Computed values

Formula; Symmetry; System; Method; Remark; Result
InTi₃; -; (10-10) slab, about 10 Å thick, with Al for the outermost In; PBEsol; -; work function 4.26 eV
Hf₆In₂N; P-3m1; (10-10) slab, 10.8 Å film; r2SCAN+SOC; -; work function 4.15 eV
Ti3IrCo2; P4/mmm; neutral C interstitial, 24-atom cell, from the pure elements; HSE06; doubtful: it includes the strain energy of another functional's geometry; energy of formation 0.67 eV
Sc4FeZn3; P4/mmm; (110) surface, 4.5 Å film; r2SCAN; -; density of states within about 0.2 eV of the Fermi energy 0.935 states/eV per atom
Al₂GaSb₃; Cc; (010) slab, 19.5 Å film; HSE06; -; electron affinity 3.94 eV
Cd₃Cu₆MgPdPt; R3m; -; PET-OMat-S (machine-learned potential); -; ΔHf -0.19 eV atom⁻¹
Y4C2Te; -; (11-20) film, about 7 Å thick (on the ordered crystal's own axes), with S for the outermost Te; HSE12s+SOC; -; calculated E_gap 0.00 eV
InPt₉Sn₂; P4/mmm; neutral Pt-on-Sn antisite defect, 24-atom cell, from the pure elements; HSE06; doubtful: it includes the strain energy of another functional's geometry; energy of formation 2.89 eV
Pt₃RhSi₄Sr₂; P-4m2; La atom occupying a Sr lattice site, 1 in 8; PBEsol; -; "lattice parameter a 4.186 angstrom; cell length c 10.08 angstrom; average bond length at the dopant site (16 nearest neighbors) 3.239 angstrom; relative change in mean atomic volume -0.020 %"
CuSn₂Sr; Cmcm; (001) slab, 4.5 Å film; HSEsol; -; work function 3.89 eV
Ba₃In₇Mg₂; C2/m; neutral missing Mg atom, 36-atom cell, from the pure elements; vdW-DF; doubtful: it includes the strain energy of another functional's geometry; energy of formation 0.11 eV
antiperovskite CSnY₃; -; In atom occupying a Sn lattice site, 1 in 8; r2SCAN; -; energy of substitution 0.28 eV
Au₄Mn₃; I4/mmm; -; PET-OMat-S (machine-learned potential); not the ground state; lowest ω_opt(Γ) (< 0 if imaginary) 54.61 cm^-1
In₄MgSr₅; P4/mmm; -; r2SCAN+D4; -; density of states within about 0.2 eV of the Fermi energy 0.516 states/eV per atom
Ta4Cr2C3; P3m1; neutral Cr vacancy (site 1 of 2), 36-atom cell, from the pure elements; PBEsol; -; energy of formation 3.70 eV
ClSSc; Pmmn; free-standing 2D crystal, 1 layer; TASK; -; electron affinity 4.16 eV
Cs2MgI4; I4/mmm; (100) surface, 11.6 Å film; HSE06; -; electron affinity 2.29 eV
C₄HfSi₂W; P3m1; Al atom occupying a Si lattice site (site 1 of 2), 1 in 8; PET-MAD-S 1.6 (machine-learned potential); -; energy of substitution 0.41 eV
Se₄Ti₅; I4/m; (001) slab, 5.1 Å film; BEEF-vdW; -; density of states within about 0.2 eV of the Fermi energy 0.936 states/eV per atom
Y3CoTe; P21/m; -; HSE12s; -; volume 26.2 Å³/atom
Pt₂Se₁₀Ta₂Ti; P1; -; HSE06+D3(BJ); -; density of states within about 0.4 eV of the Fermi energy 0.229 states/eV per atom
Cu₃Ga₃Pd; P6₃/m; (0001) slab, 10.4 Å film; r2SCAN; -; work function 4.71 eV
Nb4Pd4Si3Ge; Pm; -; r2SCAN; -; "density ρ 8.647 g cm⁻³; nearest-neighbor distance averaged over all atoms 2.509 angstrom; lattice parameter a 6.492 angstrom; unit cell dimension b 3.761 angstrom; cell length c 7.504 angstrom; β angle of the conventional unit cell 90.02 deg"
D019 Co₃W; -; Mg atom occupying a Co lattice site, 1 in 18; r2SCAN; -; "density of states within about 0.4 eV of the Fermi energy 0.627 states/eV per atom; spin polarization near EF 0.91 %; total magnetization of the cell 7.565 μB; maximum local spin moment 1.003 μB"
K3Ag3As2; R-3m; -; vdW-DF3-opt2; -; ΔHf -0.37 eV atom⁻¹
Au₇LaZn₅; C2; -; r2SCAN; -; "lattice parameter a 10.56 angstrom; unit cell dimension b 9.159 angstrom; cell length c 5.264 angstrom"
As₃O₁₂SbSc₄; R3m; -; HSE06; -; ΔHf -2.46 eV atom⁻¹
barium hafnium sulfide; Cmcm; neutral native Hf interstitial, 30-atom cell; r2SCAN; -; max. displacement of host atoms 0.584 angstrom
GeSi₅; P2/c; (001) slab, 16.4 Å film, hydrogen-capped; HSE06; doubtful: the cell's symmetry or starting geometry may have kept it from a lower structure; electron affinity 3.73 eV
BeHg₂Te₃; Cmc2₁; (100) slab, 13.1 Å film; GAM; -; ionization potential 4.85 eV
La₂Sn₅; P2/m; neutral missing Sn atom (site 2 of 6), 28-atom cell, La-rich; PBEsol; -; energy of formation 0.30 eV
Ag₄Cu₄S₇SeTi₂; Cm; middle pair; HSE06; -; "lattice parameter a 24.88 angstrom; unit cell dimension b 7.935 angstrom; cell length c 7.945 angstrom; shortest Se···Se pair distance d_min 5.615 angstrom"